DFT results

| Compound | Space group | Case | Method | Result |
|---|---|---|---|---|
| tetragonal barium indium niobate | P4/mmm, No. 123 | - | r²SCAN | shear modulus G 87.0 GPa; Young's modulus E 219 GPa; Poisson ratio 0.26; mass density 6.64 g/cc; bulk modulus −V(∂P/∂V) 148 GPa; elastic anisotropy (universal index) 0.07 |
| monoclinic Tm8Rh5C12 | C2/m, No. 12 | - | r²SCAN | plasma frequency ω_p 2.19 eV; root-mean-square Fermi velocity 3.84 ×10⁵ m/s; interconnect figure of merit ρλ 41.3 ×10⁻¹⁶ Ω m²; minimum plasma energy ħω_p 1.62 eV; largest principal plasma frequency 2.72 eV; ρλ along the most favorable axis 27.2 ×10⁻¹⁶ Ω m² |
| tetragonal In2CrF4 | I4/mmm, No. 139 | - | r2SCAN+U | In 5s PDOS at E_F (states/eV/In atom) 0.017; In 5p PDOS at E_F (states/eV/In atom) 0.37; Cr 3d PDOS at E_F (states/eV/Cr atom) 0.36; F 2p PDOS at E_F (states/eV/F atom) 0.027 |
| CsRbPo4 | P4/mmm | - | HSE | computed energy gap 0.00 eV |
| orthorhombic La2MgFe2 | Cmmm, No. 65 | - | r²SCAN | electric field gradient (EFG) V_zz at lanthanum nuclei 4.37 ×10²¹ V/m²; La quadrupolar asymmetry parameter η_Q 0.77; La quadrupolar coupling constant C_Q (absolute value) 21.8 MHz; highest pure quadrupole resonance frequency of lanthanum 4.37 MHz; electric field gradient (EFG) V_zz at magnesium nuclei -1.59 ×10²¹ V/m²; Mg quadrupolar asymmetry parameter η_Q 0.00 |
| tetragonal Ca3Ag2Sn | P4/mmm, No. 123 | 119Sn Mössbauer effect | r²SCAN | δ(Sn) relative to CaSnO3 or SnO2 2.20 mm/s; tin quadrupole splitting Δ 1.34 mm/s; electric field gradient (EFG) V_zz at tin nuclei -16.2 ×10²¹ V/m²; Sn quadrupolar asymmetry parameter η_Q 0.00 |
| tetragonal SrCoRhP2 | I-4m2, No. 119 | - | r²SCAN | mean Bader charge on strontium atoms 1.44 e; mean Bader charge on cobalt atoms 0.25 e; mean Bader charge on rhodium atoms -0.34 e; mean Bader charge on phosphorus atoms -0.67 e |
| tetragonal Ti2Ni2GaSb | I-42d, No. 122 | - | r²SCAN | electric field gradient (EFG) V_zz at antimony nuclei 2.74 ×10²¹ V/m²; Sb quadrupolar asymmetry parameter η_Q 0.00; Sb quadrupolar coupling constant C_Q (absolute value) 35.9 MHz; highest pure quadrupole resonance frequency of antimony 10.8 MHz |
| tetragonal LaPtCuSi2 | I-4m2, No. 119 | - | r²SCAN | ΔE_f -0.88 eV atom⁻¹ |
| Ti2FeIrSb2 | R3m | - | r²SCAN | bandgap calculated with spin–orbit coupling (SOC) 0.00 eV |
| tetragonal Y2CuAg3 | P4mm, No. 99 | - | r²SCAN | R at λ = 450 nm 51 %; R at λ = 550 nm 50 %; R at λ = 633 nm 49 %; R at λ = 650 nm 48 % |
| tetragonal Ba2Au3ZnSb4 | P-4m2, No. 115 | - | r2SCAN+rVV10 | R at λ = 450 nm 48 %; R at λ = 550 nm 46 %; R at λ = 633 nm 46 %; R at λ = 650 nm 47 % |
| tetragonal SrPdGa6 | P4/mmm, No. 123 | - | r²SCAN | colour parameter L* 80; CIELAB a* (+ red, − green) -1; b* 0.00; chroma in the CIE L*a*b* colour space 1 |
| cubic TiFe4Au | F-43m, No. 216 | - | r²SCAN | Ti magnetic moment -1.20 μB; Fe magnetic moment 2.68 μB; Au magnetic moment 0.07 μB |
| hexagonal Hf4AlSnC2 | P-6m2, No. 187 | - | r²SCAN | plasma frequency ω_p 4.25 eV; root-mean-square Fermi velocity 6.42 ×10⁵ m/s; interconnect figure of merit ρλ 18.1 ×10⁻¹⁶ Ω m²; minimum plasma energy ħω_p 3.14 eV; largest principal plasma frequency 4.71 eV; ρλ along the most favorable axis 15.3 ×10⁻¹⁶ Ω m² |
| Y8CSe3S4 | R-3m | - | r²SCAN | volume-normalised absorption cross-section of a small spherical particle in water over 400–700 nm 34 μm²/μm³; volume-normalised absorption cross-section of a small spherical particle in water over 700–1350 nm 11 μm²/μm³ |